{"formula": "cubic In2HfCl6", "sg": "Fm-3m", "xc": "r²SCAN+rVV10", "ΔH_f [eV/atom]": -1.7}
{"formula": "1T-TaSe2", "sg": "P-3m1", "xc": "PBE", "ΔH_f [eV/atom]": -0.8}
{"formula": "orthorhombic TlCdI2Cl", "sg": "Amm2", "xc": "r2SCAN", "ΔH_f [eV/atom]": -0.9}
{"formula": "monoclinic Na2SnGe2O7", "sg": "C2/c", "xc": "r2SCAN", "ΔH_f [eV/atom]": -1.9}